First-principles data

Compound; System; Theory; Remark; Bader net atomic charge of the reacting O at the saddle point [e]; Bader net atomic charge of the reacting H at the saddle point [e]; Bader net atomic charge of the reacting Mo at the saddle point [e]; Bader net atomic charge of the reacting Cl at the saddle point [e]
amorphous SiO₂ film surface with an areal OH density of 4.1/nm²; "reaction O-H* + MoO2Cl2 → O-MoO2Cl* + HCl at a full inhibitor layer of butyl(dimethylamino)dimethylsilane (bound by SiMe2(nBu)(NMe2) + H* → SiC6H15* + C2H7N; 2.1 per nm²), less one molecule per cell,, 1.45 nm² cell"; r²SCAN+rVV10; "one patch of a glass that a learned potential made; the slab has a lower form"; -1.42; 0.49; 2.56; -0.50